{"compound": "SrCrF₆", "space_group": "R3̄m", "system": "(112̄0) surface plane, film thickness 3.6 Å", "method": "PBEsol+SOC", "ionization energy [eV]": 6.77}
{"compound": "ZrS₂", "system": "sheet", "method": "DFT-LDA", "ionization energy [eV]": 6.72}
{"compound": "HfSn₂GeO₈", "space_group": "Cmmm", "system": "(010) surface plane, film thickness 10.0 Å", "method": "HSE06 hybrid DFT", "ionization energy [eV]": 8.31}
{"compound": "H₃OBr", "system": "sheet", "method": "r2SCAN+D3(BJ)-ATM", "remark": "doubtful", "ionization energy [eV]": 8.07}
{"compound": "AgInSe2", "space_group": "Pna21", "system": "(100) surface, 7.3 Å film", "method": "optB88-vdW", "ionization energy [eV]": 5.86}
{"compound": "MgZn₃Se₃Te", "space_group": "P3m1", "system": "(112̄0) surface plane, film thickness 6.2 Å", "method": "HSE06 hybrid DFT", "ionization energy [eV]": 6.18}
{"compound": "Li2TlCl3", "space_group": "Immm", "system": "(010) surface, 12.8 Å film", "method": "r2SCAN meta-GGA", "ionization energy [eV]": 6.65}
{"compound": "Hg2Zn3S5", "space_group": "Imm2", "system": "(100) surface, 3.9 Å film", "method": "r2SCAN meta-GGA", "ionization energy [eV]": 6.17}
{"compound": "ordered SnS₁.₅Te₀.₅", "system": "sheet", "method": "DFT-LDA", "ionization energy [eV]": 6.15}
{"compound": "CsGaBiH", "space_group": "P3m1", "system": "(112̄0) surface plane, film thickness 13.6 Å", "method": "r2SCAN meta-GGA", "ionization energy [eV]": 3.66}
{"compound": "Ga2Al2NP3", "space_group": "Cm", "system": "(010) surface, 7.3 Å film", "method": "r2SCAN+SOC", "ionization energy [eV]": 5.75}
{"compound": "KScSeTe", "space_group": "R3m", "system": "(11-20) surface, 4.1 Å film", "method": "HSE03", "ionization energy [eV]": 5.40}
{"compound": "KScSe₂", "space_group": "P3̄m1", "system": "(101̄0) surface plane, film thickness 13.6 Å", "method": "MS1", "ionization energy [eV]": 5.13}
{"compound": "Cu2MoSe4", "system": "sheet", "method": "rSCAN", "ionization energy [eV]": 5.50}
{"compound": "CdSnO₃", "space_group": "R3c", "system": "(112̄0) surface plane, film thickness 5.5 Å", "method": "PBEsol+D3", "ionization energy [eV]": 5.96}
{"compound": "Sc2Se2Te", "space_group": "Immm", "system": "(100) surface, 7.8 Å film", "method": "r2SCAN meta-GGA", "ionization energy [eV]": 5.08}
{"compound": "RbSb", "space_group": "P2₁2₁2₁", "system": "(100) surface plane, film thickness 10.8 Å", "method": "vdW-DF-cx", "ionization energy [eV]": 2.62}
{"compound": "SbSeCl", "space_group": "C2/m", "system": "sheet, 1-layer-thick film", "method": "DFT-LDA", "ionization energy [eV]": 6.21}
{"compound": "CoPt2O6", "space_group": "P-31m", "system": "(11-20) surface, 10.2 Å film", "method": "HISS", "ionization energy [eV]": 6.64}
{"compound": "ZnTe", "space_group": "P42/mnm", "system": "(100) surface, 14.8 Å film", "experiment": "ZnTe (phase not stated): ionisation energy 5.76 eV (photothreshold)", "method": "HSE06 hybrid DFT", "ionization energy [eV]": 5.84}
{"compound": "BaTeO₄", "space_group": "P2₁/c", "system": "(001) surface plane, film thickness 6.8 Å", "method": "sX-LDA", "ionization energy [eV]": 6.73}
{"compound": "Mg₂BN₂Br", "system": "(010) film, with a thickness of about 10 Å", "method": "optB86b-vdW", "ionization energy [eV]": 5.35}
{"compound": "CdSe", "space_group": "Pmmn", "system": "(100) surface plane, film thickness 8.6 Å", "experiment": "CdSe (phase not stated): ionisation energy 6.62 eV (photothreshold)", "method": "HSE06 hybrid DFT", "ionization energy [eV]": 6.34}
{"compound": "La₂FePdO₆", "space_group": "R3̄", "system": "(112̄0) surface plane, film thickness 11.3 Å", "method": "DFT (PBEsol)", "remark": "not the ground state", "ionization energy [eV]": 4.96}
{"compound": "hexagonal Gd₂O₃", "system": "(112̄0) surface plane, film thickness 7.4 Å", "method": "HISS", "ionization energy [eV]": 5.45}
{"compound": "GeSi₂O₆", "space_group": "C2/c", "system": "(010) surface plane, film thickness 11.1 Å", "method": "vdW-DF3-opt1", "ionization energy [eV]": 6.63}
{"compound": "K₃OBr", "space_group": "P4/mbm", "system": "(100) surface plane, film thickness 10.9 Å", "method": "HISS", "ionization energy [eV]": 2.66}
{"compound": "Cd₃Zn₂Se₂Te₃", "space_group": "Imm2", "system": "(100) surface plane, film thickness 8.7 Å", "method": "r2SCAN+rVV10", "ionization energy [eV]": 5.50}
{"compound": "NaBeP", "space_group": "P4/nmm", "system": "(100) surface plane, film thickness 9.4 Å", "method": "N12-SX", "ionization energy [eV]": 3.88}
{"compound": "AlBN₂", "space_group": "P4̄m2", "system": "(100) surface plane, film thickness 12.6 Å", "method": "LAK", "ionization energy [eV]": 5.81}
{"compound": "RbAlO2", "space_group": "I-42d", "system": "(110) surface, 7.9 Å film", "method": "r2SCAN+D3(BJ)-ATM", "ionization energy [eV]": 4.95}
{"compound": "Cs₂K₂HgSb₂", "space_group": "R3̄m", "system": "(112̄0) surface plane, film thickness 9.1 Å", "method": "HSE06 hybrid DFT", "ionization energy [eV]": 3.06}